Simulation summary

Formula & Symmetry & System & Functional & Result \\
\hline
Fe2CoNi & Cm & at 10 GPa & LDA & density of states within about 0.2 eV of the Fermi energy 1.095 states/eV per atom; mean Fermi speed 2.322 10⁵ m/s; near-EF spin polarization -34.54 %; maximum local spin moment 2.433 μB \\
AlB5N6 & P31m & - & PBE & E_form -1.09 eV per atom \\
HfTaSe4 & - & atomically thin sheet, biaxially strained in plane by -3% & PBE & WF 4.76 eV \\
InSc2N3 & P-3m1 & (0001) biaxial strain, ε = -0.8% & mBJ & computed band gap 1.93 eV \\